Calculated properties

magnesium aluminate spinel, sulfur incorporated on the oxygen sublattice (S_O) by HSE => distance from the S atom to its nearest neighbour, O (charge +4) 1.64 Å, displacement of the S atom from the lattice site (charge +4) 1.67 Å, distance from the S atom to its nearest neighbour, O (charge +2) 1.74 Å, displacement of the S atom from the lattice site (charge +2) 0.64 Å, distance from the S atom to its nearest neighbour, Al (charge 0) 2.23 Å, displacement of the S atom from the lattice site (charge 0) 0.35 Å